We ran HSE06 hybrid DFT on KRb₂Tl₃I₆ in No. 12 and found that its energy of mixing ΔE_mix (reference states: RbTlI₂ and KTlI₂, both in space group R3̄m) is 0.799 meV/atom.